* Ti2MoCN2 (I4mm): GGA-PBE (remark: doubtful: it includes the strain energy of another functional's geometry) ΔE$_f$ -1.0 eV per atom
* wurtzite cadmium sulfide (P6$_3$mc), under 1.5 GPa: GGA-PBEsol electron effective mass 0.12 m_0; vs measured: CdS (P63mc) at ambient pressure: electron mass = 0.2 m_e (0 K)
* ScCuS$_2$ (P3m1), uniaxial strain ∥ [0001]: -0.8%: GGA-PBEsol (remark: without LO-TO splitting) highest phonon wavenumber at q = 0 (without LO–TO splitting) 373 cm⁻¹
* AlBP$_2$ (P3m1): GGA-PBEsol (remark: doubtful: the gap is so narrow that the bands may be inverted) electron effective mass 0.28 m_0
* β-magnesium silicide: GGA-PBE incompressibility 55 GPa; vs measured: bulk modulus = 57 GPa
* antifluorite potassium sulfide, under 8 GPa: GW (G₀W₀@PBE) calculated minimum vertical band gap 5.340 eV
* SnSi$_3$ (P3m1), (0001) biaxial strain, ε = -0.8%: GGA-PBEsol incompressibility 78 GPa
* half-Heusler TiNiGe (F-43m): rSCAN mean atomic volume 15 A^3/atom
* SrGaGeH (P3m1), +2% biaxial strain in the (0001) plane: MS2 mean atomic volume 20 A^3/atom
* D022 TiAl3 (I4/mmm), at 1.5 GPa: PET-OMAD-S (machine-learned potential) (remark: without LO-TO splitting) highest phonon wavenumber at q = 0 (without LO–TO splitting) 343 cm⁻¹
* zinc-blende indium phosphide, uniaxial strain ∥ [111]: -1%: Vashishta (force field) softest optical mode frequency at q = 0 (negative if unstable) 322.9 cm⁻¹
* HfSiC$_2$ (P3m1), (0001) biaxial strain, ε = +1.6%: GGA-PBEsol Hill shear modulus 62.76 GPa, E$_{Hill}$ 166.4 GPa, elastic constant C$_{11}$ 266.6 GPa, elastic constant C$_{12}$ 101.7 GPa, elastic constant C$_{13}$ 124.7 GPa